Computed values

- MgZnO2 (Pmc21): HSE (remark: without LO-TO splitting) maximum zone-center phonon frequency (no LO-TO splitting) 564 1/cm
- Ba3La4O9 (R3): r²SCAN0 (remark: without LO-TO splitting) maximum zone-center phonon frequency (no LO-TO splitting) 614 1/cm